{"compound": "AgBaAs", "space_group": "P-6m2, no. 187", "method": "SevenNet-0 (machine-learned potential)", "wavenumber of the lowest-lying optical phonon at the Brillouin zone centre (negative if imaginary) [cm⁻¹]": 73.50}
{"compound": "TaNbC", "space_group": "P3m1, no. 156", "method": "DFT (PBEsol)", "bulk modulus B0 [GPa]": 254}